With HISS, we obtain for Zr2AgIn (Pmmm) (remark: without LO-TO splitting) a highest Γ-point phonon frequency of 222 1/cm. Calculations on orthorhombic K₂CuBi (Cmcm, orthorhombic) with PET-MAD-S 1.6 (machine-learned potential) (remark: without LO-TO splitting) yield a highest Γ-point phonon frequency of 222 1/cm. Calculations on trigonal BeZn₂Te₃ (P3m1, trigonal) with GGA-PBEsol (remark: without LO-TO splitting) yield a highest Γ-point phonon frequency of 467 1/cm. With HSE, we obtain for tetragonal NaMgAsO₄ (I4̄, tetragonal) (at a pressure of 20 GPa) (remark: without LO-TO splitting) a highest Γ-point phonon frequency of 924 1/cm. With HISS, we obtain for InTeS (Cmcm) (at 1.5 GPa) (remark: without LO-TO splitting) a highest Γ-point phonon frequency of 265 1/cm. With LDA, we obtain for orthorhombic Mg₂C₃ (Pnnm, orthorhombic) (remark: without LO-TO splitting) a highest Γ-point phonon frequency of 1779 1/cm. With GGA-PBEsol, we obtain for rhombohedral Cd₇S₅Se₂ (R3m, rhombohedral) (remark: without LO-TO splitting) a highest Γ-point phonon frequency of 292 1/cm. Calculations on monoclinic Sr₄GeTeI₂ (P2/m, monoclinic) (+1.5% axial strain in the [100] direction) with r²SCAN (remark: without LO-TO splitting) yield a highest Γ-point phonon frequency of 164 1/cm. With optB88-vdW, we obtain for monoclinic KSnBrI₂ (P2₁/m, monoclinic) (remark: without LO-TO splitting) a highest Γ-point phonon frequency of 186 1/cm. Calculations on Co2IrSi3 (P4/mmm) (on the lattice of Ru2IrSi3) with HSE (remark: without LO-TO splitting) yield a highest Γ-point phonon frequency of 360 1/cm. With r²SCAN, we obtain for CsAlSi (P-6m2) (remark: without LO-TO splitting) a highest Γ-point phonon frequency of 434 1/cm. Calculations on tetragonal Cu₂PS₄ (I4̄2m, tetragonal) with PET-OMat-S (machine-learned potential) (remark: without LO-TO splitting) yield a highest Γ-point phonon frequency of 491 1/cm. Calculations on trigonal MoSi₅Ge₆ (P3m1, trigonal) with GFN1-xTB (tight binding) (remark: without LO-TO splitting) yield a highest Γ-point phonon frequency of 340 1/cm. Calculations on rhombohedral Sc₂Cu₃Ga (R3̄m, rhombohedral) with GGA-PBEsol (remark: without LO-TO splitting) yield a highest Γ-point phonon frequency of 286 1/cm. With r²SCAN, we obtain for orthorhombic In₄As₃Bi (Amm2, orthorhombic) (remark: without LO-TO splitting) a highest Γ-point phonon frequency of 209 1/cm. With GGA-PBEsol, we obtain for B19 TiAu (Pmma, orthorhombic) (+1.5% isotropic strain within the (001) plane) (remark: without LO-TO splitting) a highest Γ-point phonon frequency of 227 1/cm. With PET-OMAD-S (machine-learned potential), we obtain for orthorhombic TlPSSe₂ (Immm, orthorhombic) (remark: without LO-TO splitting) a highest Γ-point phonon frequency of 502 1/cm. Calculations on tetragonal MnAl (P4/mmm, tetragonal) (at a pressure of 15 GPa) with MACE-MPA-0 (machine-learned potential) (remark: doubtful: the cells may differ in a second way, such as a distortion that only some of them made, so their differences needn't come from the stated change; without LO-TO splitting) yield a highest Γ-point phonon frequency of 338 1/cm. With r²SCAN, we obtain for tetragonal Pt₄Pd₃In (I4/mmm, tetragonal) (at the lattice parameters of Pt₄Pd₃Al) (remark: without LO-TO splitting) a highest Γ-point phonon frequency of 228 1/cm. With r²SCAN, we obtain for monoclinic SrIn₄Bi₂ (C2/m, monoclinic) (remark: without LO-TO splitting) a highest Γ-point phonon frequency of 133 1/cm. Calculations on tetragonal Ti₄N₅ (I4/m, tetragonal) with PET-OMat-S (machine-learned potential) (remark: without LO-TO splitting) yield a highest Γ-point phonon frequency of 620 1/cm. Calculations on tetragonal HfPtPd₂ (I4/mmm, tetragonal) with GGA-PBEsol (remark: without LO-TO splitting) yield a highest Γ-point phonon frequency of 189 1/cm. Calculations on Na2SrPbI6 (R3) with r²SCAN (remark: without LO-TO splitting) yield a highest Γ-point phonon frequency of 140 1/cm. Calculations on TiMo2Mn (F-43m) with r²SCAN (remark: without LO-TO splitting) yield a highest Γ-point phonon frequency of 292 1/cm.